crystal; space group; functional; calculated energy gap [eV]
monoclinic As4Ga2In3N; Cm; PBEsol+D3; 0.00